DFT results

Calculations on Ti3Pt in Pm-3n (at 1.5 GPa) with PBEsol yield a density of electronic states g(E) within roughly 0.2 eV on either side of the Fermi level of 1.206 states/eV per atom.
Calculations on tetragonal ZrVSn intermetallic in P4/nmm (on the lattice of ZrTiSn) with vdW-DF3-opt2 yield a density of electronic states g(E) within roughly 0.2 eV on either side of the Fermi level of 0.664 states/eV per atom.
With HSE06, we obtain for tetragonal Pt2Cu2InSn intermetallic in I4mm a density of electronic states g(E) within roughly 0.2 eV on either side of the Fermi level of 0.279 states/eV per atom.
Calculations on orthorhombic lead germanide (PbGe3) in Cmcm with BEEF-vdW yield a density of electronic states g(E) within roughly 0.2 eV on either side of the Fermi level of 0.140 states/eV per atom.
Calculations on cubic V6RhNi intermetallic in Pm-3 with HSE06 yield a density of electronic states g(E) within roughly 0.2 eV on either side of the Fermi level of 0.688 states/eV per atom.
Calculations on Zr2SSe2Te in Pm (+1.6% uniaxial strain along [001]) with LDA yield a density of electronic states g(E) within roughly 0.2 eV on either side of the Fermi level of 0.166 states/eV per atom, an E_strain of 2.003 meV/atom and an applied uniaxial stress (σ > 0 for tension) of 1.591 GPa.
Calculations on CSi3 in P-6m2 (+0.75% biaxial strain in the (0001) plane) with GFN1-xTB (tight binding) yield a density of electronic states g(E) within roughly 0.2 eV on either side of the Fermi level of 0.075 states/eV per atom, an E_strain of 1.085 meV/atom and an average in-plane stress (σxx + σyy)/2 (tensile > 0) of 1.613 GPa.
With r²SCAN, we obtain for tetragonal Ti2ZrRh intermetallic in P4/mmm a density of electronic states g(E) within roughly 0.2 eV on either side of the Fermi level of 1.027 states/eV per atom and a mean magnitude of the group velocity on the Fermi surface of 2.789 10⁵ m/s.
With r²SCAN, we obtain for tetragonal vanadium molybdenum silicide (V2MoSi2) in P4/mbm a density of electronic states g(E) within roughly 0.2 eV on either side of the Fermi level of 0.734 states/eV per atom.
With WC, we obtain for tetragonal strontium tin phosphide (SrSnP) in P4/nmm a density of electronic states g(E) within roughly 0.2 eV on either side of the Fermi level of 0.266 states/eV per atom.
Calculations on CaPt3B in P4mm with r2SCAN+D3(BJ)-ATM yield a density of electronic states g(E) within roughly 0.2 eV on either side of the Fermi level of 0.316 states/eV per atom.
With HSE06, we obtain for PtCuAl in P-3m1 a density of electronic states g(E) within roughly 0.2 eV on either side of the Fermi level of 0.256 states/eV per atom.
Calculations on SnCdS2 in P4/mmm with rev-vdW-DF2 yield a density of electronic states g(E) within roughly 0.2 eV on either side of the Fermi level of 0.182 states/eV per atom and a mean magnitude of the group velocity on the Fermi surface of 6.867 10⁵ m/s.
Calculations on hexagonal tantalum iridium germanide (TaIrGe) in P-6m2 (on the lattice of HfIrGe) with r²SCAN yield a density of electronic states g(E) within roughly 0.2 eV on either side of the Fermi level of 0.240 states/eV per atom, a mean magnitude of the group velocity on the Fermi surface of 4.124 10⁵ m/s, a Drude plasma energy ħω_p averaged over directions of 2.732 eV, a free-carrier plasma energy in the ab plane of 2.670 eV, a ħω_p,c of 2.854 eV and a ⟨ρλ⟩ (orientational average) of 35.32 10⁻¹⁶ Ω m².
Calculations on BiCuOTe in P4/nmm with PBEsol yield a density of electronic states g(E) within roughly 0.2 eV on either side of the Fermi level of 0.098 states/eV per atom, a shear modulus (VRH average) of 28.44 GPa, a polycrystalline Young's modulus (Hill) of 76.06 GPa, an elastic modulus C11 of 137.0 GPa, an elastic modulus C12 of 58.49 GPa and an elastic modulus C13 of 57.02 GPa.
With BEEF-vdW, we obtain for tetragonal TaMoSi2P2 in P4mm a density of electronic states g(E) within roughly 0.2 eV on either side of the Fermi level of 0.346 states/eV per atom.
Calculations on cubic platinum germanide (PtGe) in P2_13 with r²SCAN (remark: doubtful) yield a density of electronic states g(E) within roughly 0.2 eV on either side of the Fermi level of 0.303 states/eV per atom.
With optB88-vdW, we obtain for Ni3Sn-type LaAl3 (remark: doubtful) a density of electronic states g(E) within roughly 0.2 eV on either side of the Fermi level of 0.321 states/eV per atom.
With LDA (VWN), we obtain for cubic CaMgZnAl intermetallic in F-43m (at 1.5 GPa) a density of electronic states g(E) within roughly 0.2 eV on either side of the Fermi level of 0.310 states/eV per atom and a mean magnitude of the group velocity on the Fermi surface of 9.110 10⁵ m/s.
With PBEsol, we obtain for tetragonal lanthanum cobalt silicide (LaCoSi) in I4_1md a density of electronic states g(E) within roughly 0.2 eV on either side of the Fermi level of 0.864 states/eV per atom.
Calculations on orthorhombic molybdenum nitride (Mo2N) in Pnnm with HSE06 yield a density of electronic states g(E) within roughly 0.2 eV on either side of the Fermi level of 0.510 states/eV per atom.
Calculations on ZrTiAgIn in P4mm (on the lattice of ZrTiCuIn) with HSE06 yield a density of electronic states g(E) within roughly 0.2 eV on either side of the Fermi level of 0.608 states/eV per atom.
With GAM, we obtain for NiAs-type IrSn (at 1.5 GPa) a density of electronic states g(E) within roughly 0.2 eV on either side of the Fermi level of 0.396 states/eV per atom and a mean magnitude of the group velocity on the Fermi surface of 7.692 10⁵ m/s.
Calculations on tetragonal InNiSn intermetallic in P4/nmm with MS-B86bl yield a density of electronic states g(E) within roughly 0.2 eV on either side of the Fermi level of 0.360 states/eV per atom.